First-principles data

| formula | symmetry | system | experimental value | theory | result |
|---|---|---|---|---|---|
| Nd2Si2O7 (neodymium pyrosilicate) | C2/m | temperature: 1200 | - | PET-OMat corrected by r2SCAN, by classical dynamics at 300 K | α_L(300 K) from MD with a DFT-corrected MLIP 1.8 10⁻⁶/K |
| LaF (lanthanum monofluoride) | Fm-3m | - | - | PBE | E_f -2.37 eV per atom |
| Ti3V3Ge2B | P-62m | - | - | r2SCAN | calculated density 6.00 g/cm³; signed distance to the hull of all other phases (positive above) 41 meV atom⁻¹; cohesive energy (E_coh) 5.29 eV per atom; Fermi-level density of states 0.56 per eV per atom |
| VCr2B2C | Cmmm | - | - | r2SCAN | bulk modulus K 275 GPa |
| ReGeAs | P21/m | - | - | r2SCAN | calculated density 11.42 g/cm³; cohesive energy (E_coh) 4.81 eV per atom; Fermi-level density of states 0.12 per eV per atom |
| LuCu4In | F-43m | - | - | PBE | net magnetic moment μ 0.00 μB/atom |
| Cs5AgAs2 | R-3m | - | - | r2SCAN+rVV10 | calculated density 4.89 g/cm³; signed distance to the hull of all other phases (positive above) -12 meV atom⁻¹; cohesive energy (E_coh) 2.14 eV per atom |
| BaCrO2 | P4/mmm | - | - | r2SCAN+U+rVV10 | E_f -2.44 eV per atom |
| HgCdTe2 | P-4m2 | - | - | PBE | net magnetic moment μ 0.00 μB/atom |
| Ta3Fe5B2 | P4/mbm | no spin | - | PBE | calculated density 12.25 g/cm³; cohesive energy (E_coh) 6.60 eV per atom; Fermi-level density of states 0.47 per eV per atom |
| Ag5Hg2Cl9 | C2/m | - | - | r2SCAN | average volume per atom 24.1 A^3/atom |
| UNiSi2 | Cmcm | - | saturation moment per atom = 0.28 μB (CeNiSi2 type) | r2SCAN | net magnetic moment μ 0.00 μB/atom |
| Li3VO4 (trilithium vanadate) | P-43m | - | - | r2SCAN | E_f -2.30 eV per atom |
| SrMg2Sb2 | P-3m1 | - | density = 4.2 g/cm³ (Al2CaSi2 type, X-ray density) | r2SCAN | calculated density 4.15 g/cm³; signed distance to the hull of all other phases (positive above) -119 meV atom⁻¹; cohesive energy (E_coh) 3.00 eV per atom |
| Tl3VSe4 | I-43m | - | - | HSE06 | calculated lowest direct bandgap 2.30 eV |
| Pt3SbSe5 | R3 | - | - | r2SCAN | Se p character at E_F 60 % |
| K2MgCl4 | I4/mmm | - | - | r2SCAN | net magnetic moment μ 0.00 μB/atom |
| AgCuO2 | R-3m | - | - | r2SCAN | net magnetic moment μ 0.00 μB/atom |
| Mn2CrO6 | C2/m | - | - | r2SCAN+rVV10 | largest atomic magnetic moment 2.45 μ_B; saturation magnetization 0.28 T; absolute value of the spin polarization at E_F 100 %; lowest energy among non-FM spin configurations, referenced to FM -37 meV per magnetic atom |
| MgAl2Se4 | P3m1 | - | - | HSEsol | average volume per atom 23.2 A^3/atom |
| ScOBr (scandium oxide bromide) | Pmmn | - | - | PBE | E_f -2.79 eV per atom |
| Fe3Co4As | Im-3m | - | - | PBE | calculated density 8.44 g/cm³; signed distance to the hull of all other phases (positive above) 89 meV atom⁻¹; cohesive energy (E_coh) 4.75 eV per atom; Fermi-level density of states 0.76 per eV per atom |
| Sc2Zr2B5C | P-3m1 | - | - | r2SCAN | net magnetic moment μ 0.00 μB/atom |
| MnICl | Pmm2 | - | - | r2SCAN+U | net magnetic moment μ 0.00 μB/atom |